Computed values

* wz-Al0.67Sc0.33N with a cation-site Y concentration of 16.7%, (0001) film at -2% biaxial strain, one quasi-random Al24Sc16Y8N48 cell: r2SCAN meta-GGA (remark: not checked against measurements) open-circuit LA velocity along c, vL^D 7.94 km/s
* wurtzite polymorph of ZnO with S substituting for 2.08 of every 100 anions, stress-free, Zn48O47S cell: HSE06 hybrid DFT (remark: not checked against measurements) open-circuit LA velocity along c, vL^D 6.43 km/s
* wz-AlN with a cation-site Sc concentration of 33.3%, stress-free, one quasi-random Al32Sc16N48 cell: DFT (PBEsol) open-circuit LA velocity along c, vL^D 8.48 km/s
* wz-GaN with a cation-site Sc concentration of 41.7%, (0001) film at -1% biaxial strain, one quasi-random Ga28Sc20N48 cell: DFT (PBEsol) (remark: not checked against measurements) open-circuit LA velocity along c, vL^D 6.93 km/s
* wz-AlN with a cation-site B concentration of 16.7%, (0001) film at -2% biaxial strain, one quasi-random Al40B8N48 cell: r2SCAN meta-GGA (remark: not checked against measurements; linear only in small strains) open-circuit LA velocity along c, vL^D 10.49 km/s
* wz-Ga0.75Sc0.25N with a cation-site Y concentration of 16.7%, stress-free, one quasi-random Ga28Sc12Y8N48 cell: DFT (PBEsol) (remark: not checked against measurements) open-circuit LA velocity along c, vL^D 6.40 km/s
* wurtzite ZnO with Cd on 4.17% of the cation sites, stress-free, one quasi-random Zn46Cd2O48 cell: r2SCAN meta-GGA (remark: not checked against measurements) open-circuit LA velocity along c, vL^D 6.36 km/s
* wz-AlN with a cation-site Gd concentration of 16.7%, (0001) film at +3% biaxial strain, one quasi-random Al40Gd8N48 cell: r2SCAN meta-GGA (remark: not checked against measurements) open-circuit LA velocity along c, vL^D 8.21 km/s
* AlN (wurtzite), Ca content 12.5% and Ti content 12.5% of cation sites, stress-free, one quasi-random Al36Ca6Ti6N48 cell: DFT (PBEsol) open-circuit LA velocity along c, vL^D 9.07 km/s
* wurtzite Ga0.75Sc0.25N with Al on 16.7% of the cation sites, stress-free, one quasi-random Ga28Sc12Al8N48 cell: DFT-LDA (remark: not checked against measurements) open-circuit LA velocity along c, vL^D 7.56 km/s
* AlN (wurtzite), Sr content 12.5% and Zr content 12.5% of cation sites, stress-free, one quasi-random Al36Sr6Zr6N48 cell: DFT (PBEsol) open-circuit LA velocity along c, vL^D 8.12 km/s
* wz-GaN with a cation-site Sc concentration of 20.8%, stress-free, one quasi-random Ga38Sc10N48 cell: DFT-LDA (remark: not checked against measurements) open-circuit LA velocity along c, vL^D 7.43 km/s
* wz-AlN with a cation-site In concentration of 41.7%, stress-free, one quasi-random Al28In20N48 cell: DFT (PBEsol) open-circuit LA velocity along c, vL^D 7.82 km/s
* Al0.75Sc0.25N (wurtzite), Zn content 8.33% and Si content 8.33% of cation sites, stress-free, one quasi-random Al28Sc12Si4Zn4N48 cell: HSE06 hybrid DFT open-circuit LA velocity along c, vL^D 9.04 km/s
* AlN (wurtzite), Zn content 25% and Ta content 12.5% of cation sites, stress-free, one quasi-random Al30Zn12Ta6N48 cell: r2SCAN+rVV10 open-circuit LA velocity along c, vL^D 7.74 km/s
* wurtzite GaN with Sc on 16.7% of the cation sites, (0001) film at +1% biaxial strain, one quasi-random Ga40Sc8N48 cell: r2SCAN+rVV10 (remark: not checked against measurements) open-circuit LA velocity along c, vL^D 7.45 km/s
* wurtzite GaN with B on 8.33% of the cation sites, stress-free, one quasi-random Ga44B4N48 cell: DFT-LDA (remark: not checked against measurements) open-circuit LA velocity along c, vL^D 8.32 km/s
* wz-Al0.75Sc0.25N with a cation-site La concentration of 8.33%, (0001) film at 0% biaxial strain, one quasi-random Al32Sc12La4N48 cell: DFT (PBEsol) (remark: not checked against measurements) open-circuit LA velocity along c, vL^D 8.16 km/s
* wz-AlN with a cation-site Gd concentration of 33.3%, (0001) film at +1% biaxial strain, one quasi-random Al32Gd16N48 cell: r2SCAN+rVV10 (remark: not checked against measurements) open-circuit LA velocity along c, vL^D 6.90 km/s
* wurtzite GaN with Mg on 12.5% of the cation sites and Si on 12.5% of the cation sites, stress-free, one quasi-random Ga36Mg6Si6N48 cell: DFT-LDA (remark: not checked against measurements) open-circuit LA velocity along c, vL^D 8.30 km/s
* AlN (wurtzite), Mg content 8.33% and V content 4.17% of cation sites, stress-free, one quasi-random Al42Mg4V2N48 cell: DFT (PBEsol) open-circuit LA velocity along c, vL^D 10.18 km/s
* Al0.75Sc0.25N (wurtzite), Mg content 8.33% and Zr content 8.33% of cation sites, stress-free, one quasi-random Al28Sc12Zr4Mg4N48 cell: r2SCAN meta-GGA open-circuit LA velocity along c, vL^D 8.38 km/s
* wurtzite AlN with Zn on 4.17% of the cation sites and Ta on 2.08% of the cation sites, stress-free, one quasi-random Al45Zn2TaN48 cell: r2SCAN meta-GGA open-circuit LA velocity along c, vL^D 10.40 km/s
* wurtzite AlN with Be on 8.33% of the cation sites and Hf on 8.33% of the cation sites, stress-free, one quasi-random Al40Be4Hf4N48 cell: r2SCAN meta-GGA open-circuit LA velocity along c, vL^D 8.98 km/s